| formula | space group | case | experimental value | method | remark | result |
|---|---|---|---|---|---|---|
| AgAu₄Cu₂Sn₅ | P3m1 | neutral missing Sn atom (VSn) (site 2 of 5), 36-atom cell, chemical potentials of the pure elements | - | r2SCAN+D3(BJ) | doubtful | formation enthalpy 1.18 eV |
| Ag₂AuSn | I4̄m2 | - | - | MACE-MPA-0 (machine-learned potential) | - | min. optical phonon freq. at Γ (imag. as negative) 69.11 cm^-1 |
| rubidium tetrachloromanganate(II) (Rb₂MnCl₄) | I4/mmm | - | ordered moment = 4.4 μB (tetragonal, for Mn, 4.2 K) | DFT-r2SCAN | - | maximum site-projected spin moment 4.513 Bohr magnetons |
| Co₄Ga₅Mn | P4/mmm | (110)-oriented surface, t_film = 5.9 Å | - | DFT (LDA) | doubtful | spin polarisation near the Fermi level -4.16 % |
| Cu₂LaO₄ | I4₁/a | neutral missing Cu atom (VCu), 28-atom supercell | - | r2SCAN+D4 | - | average DOS within approximately ±0.4 eV of the Fermi level 0.182 states/eV per atom; spin polarisation near the Fermi level 27.28 %; net spin magnetic moment per cell 0.999 Bohr magnetons; maximum site-projected spin moment 0.489 Bohr magnetons |
| AgCl₆Fr₂Sc | Fm3̄m | (110)-oriented surface, t_film = 14.7 Å | - | DFT-HSE06 | - | specific surface energy 0.17 J/m² |
| FeNbRu₂ | P4/mmm | (110)-oriented surface, t_film = 8.8 Å | - | DFT-r2SCAN | - | net magnetic moment μ 1.09 μ_B/atom |
| Pd2TeSe2S | P21 | - | - | DFT-PBEsol | - | cell parameter a 5.983 angstrom; cell length b 5.853 angstrom; unit-cell parameter c 7.191 angstrom; mass per unit volume 6.998 g/cm³; mean NN distance 2.394 angstrom; conventional unit-cell parameter β 91.35 deg |